bismuth orthogermanate (I-43d), neutral Bi-site vacancy (V_Bi), in the bismuth-rich limit
functional: r²SCAN
defect formation enthalpy ΔHf: 8.00 eV

barium manganese tantalum oxide (Ba24Mn7TaO40) (I-4m2)
functional: r2SCAN+U
volumetric mass density: 5.94 g/cc
decomposition energy (negative if stable): 65 meV/atom
total DOS at the Fermi energy: 0.16 per eV per atom

sodium lanthanum silver silicide (NaLaAgSi3) (Fmmm)
functional: r²SCAN
bulk modulus: 65 GPa

TiNb4C4 (I4/m), (001) surface
functional: r²SCAN
remark: on (001), N next to Nb, H to Nb and Ti
E_ads(dissociated NH3, adjacent fragments, r2SCAN): -1.66 eV

doubly ordered perovskite NaYNiWO6
functional: r²SCAN
net magnetic moment μ: 0.00 μ_B/atom

orthorhombic calcium titanium trioxide, Bi atom occupying a Ti lattice site (Bi_Ti)
functional: the study of a defect in DD-RSH-CAM (with r2SCAN's lattice and size correction)
DD-RSH-CAM donor transition level below the conduction band minimum: 1.64 eV
defect acceptor level above the VBM (DD-RSH-CAM): 3.28 eV
min(ET − EV, EC − ET) for the deepest defect level in DD-RSH-CAM: 1.64 eV

titanium trisulphide (P21/m), neutral S-site vacancy (V_S)
functional: r2SCAN+rVV10
net moment change per monovacancy (ΔM_vac): 0.00 μ_B

barium vanadium oxide (Ba5V5O14) (P-3m1)
functional: r²SCAN
shear modulus: 43 GPa
E-modulus: 113 GPa

zinc molybdenum oxide (Zn3Mo2O9) (P21/m), (101)-oriented surface
functional: r²SCAN
remark: about 1.2 eV more on a face of like energy
E_vac − E_CBM (semilocal DFT): 3.60 eV
ionization potential (semilocal DFT): 7.16 eV

intermetallic Ag7Al3 (C2/m), (310)-oriented surface
functional: r²SCAN
vacuum work function: 4.52 eV

Hf2MoHg (P4/mmm), (001) surface
functional: the study of adsorption in HSE06+D4 (starting from r2SCAN's structures)
H* adsorption energy ΔE_ads (hybrid DFT, HSE06+D4): -1.02 eV

ThCr2Ge2C (P4/mmm)
functional: r2SCAN+rVV10
bulk modulus: 140 GPa

Ba2Sn3O8 (C2/m), (31-1) surface
functional: r²SCAN
surface energy γ: 0.73 J/m²

SrLa4Si3O13 (P63)
functional: r²SCAN
volumetric mass density: 5.25 g/cc
decomposition energy (negative if stable): -40 meV/atom
crystal binding energy relative to isolated atoms: 6.82 eV/atom

strontium hafnium nitride (SrHf3N4) (R-3m), (01-18)-oriented surface
functional: r²SCAN
surface energy γ: 1.26 J/m²

barium platinum tin antimonide (BaPt2SnSb) (P21/m), (100)-oriented surface
functional: the study of adsorption in HSE06 (starting from r2SCAN's structures)
CO adsorption energy (HSE06): -1.133 eV